First-principles data

Calculations on monoclinic Li6Ni13Si6O32 [C2/m, #12] with r2SCAN meta-GGA yield a volume of 8.9 Å³/atom.
Calculations on NaLi2P [Pmmn] with r2SCAN meta-GGA yield a volume of 18.0 Å³/atom.
With r2SCAN meta-GGA, we obtain for RbIn2SbO6 [P1] a volume of 18.2 Å³/atom.
Calculations on tetragonal NaBa2Ta3O10 [I-4m2, #119] with r2SCAN meta-GGA yield a density of 6.98 g/cm³, an energy above competing phases of 36 meV/atom and a cohesive energy of 6.73 eV/atom.
With r2SCAN meta-GGA, we obtain for orthorhombic FeNiB2 [Pmmn, #59] a shear modulus of 147 GPa and a Young's modulus of 372 GPa.
Calculations on rhombohedral Ni2Mn3V3O12 [R3, #146] with r2SCAN+rVV10 yield a formation energy of -2.19 eV/atom.
Calculations on hexagonal Ac2Pt3Si [P6/mmm, #191] with DFT (PBEsol) yield a volume of 23.4 Å³/atom.
Calculations on tetragonal NaLuCr2O8 [I-4m2, #119] with r2SCAN meta-GGA yield a shear modulus of 38 GPa and a Young's modulus of 100 GPa.
With HSE06 hybrid DFT, we obtain for HgBr [I4/mmm] a theoretical band gap of 2.73 eV.
Calculations on triclinic CuMnF6 [P-1, #2] with DFT (PBE) yield a formation energy of -2.02 eV/atom.
Calculations on rhombohedral CaRh6As4 [R-3m, #166] with r2SCAN meta-GGA yield a density of 9.22 g/cm³, an energy above competing phases of 224 meV/atom, a cohesive energy of 4.69 eV/atom and a states at Fermi level of 0.12 per eV per atom.
With DFT (PBE), we obtain for guanajuatite (Bi2Se3) a formation energy of -0.37 eV/atom. Experimentally, Bi2Se3 (R-3m) has a formation enthalpy of -33.5 kcal/mol (298 K, high-temperature calorimetry).
Calculations on orthorhombic CrF3·H2O [Cmcm, #63] with DFT (PBE) yield a formation energy of -1.92 eV/atom.
With r2SCAN meta-GGA, we obtain for cubic Co7Si [Im-3m, #229] a net magnetic moment of 1.60 μB/atom.
With r2SCAN meta-GGA, we obtain for NaCo4S4 [I4/m] a volume of 17.8 Å³/atom.
Calculations on tetragonal Ca2VO4 [I41/acd, #142] with r2SCAN+U yield a volume of 11.9 Å³/atom.
Calculations on Mn2O(CN2) [P-6m2] with r2SCAN meta-GGA yield a formation energy of -0.78 eV/atom.
Calculations on monoclinic CsRbO [P21/m, #11] with r2SCAN meta-GGA yield a formation energy of -1.06 eV/atom.
Calculations on orthorhombic Sr2CoMnO5 [Ima2, #46] with r2SCAN meta-GGA yield a volume of 13.1 Å³/atom.
Calculations on Cs2RuAsH6 [Imm2] with r2SCAN meta-GGA yield a volume of 17.8 Å³/atom.
Calculations on Zr3AlN [Cmcm] with rev-vdW-DF2 yield a density of 6.03 g/cm³, an energy above competing phases of -36 meV/atom and a states at Fermi level of 0.62 per eV per atom.
Calculations on Ba4Se3Cl2 [R-3m] with G0W0 with the Bethe-Salpeter equation (from r2SCAN) (remark: estimated for the indirect exciton, with the direct one at 3.88 eV) yield a theoretical optical gap by G0W0 and the Bethe-Salpeter equation of 3.65 eV.
With r2SCAN+U, we obtain for triclinic CuCoO3 [P1, #1] a formation energy of -0.91 eV/atom.
With r2SCAN meta-GGA, we obtain for hexagonal Pd6In2B [P-62m, #189] a formation energy of -0.40 eV/atom.